Ta$_2$CoIrGe$_2$ (Cmm2) by DFT (PBEsol) → mixing enthalpy with respect to P$\bar{4}$3m TaCoGe and P$\bar{4}$3m TaIrGe 17.81 meV/atom